Computed values

## Ga2AlN2As in #8
PET-OMAD-S (machine-learned potential) results
remark: without LO-TO splitting
highest Γ-point phonon frequency: 635 cm^-1

## FrCsBr2Cl2 in P-1
PBEsol results
mean bond length at the Cs site for 5-fold coordination: 3.448 Å

## MgHgO2 in P63/mmc
LDA results
remark: without LO-TO splitting
highest Γ-point phonon frequency: 761 cm^-1

## Ni3PtAl4 in #47
PET-OMat-S (machine-learned potential) results
remark: without LO-TO splitting
highest Γ-point phonon frequency: 347 cm^-1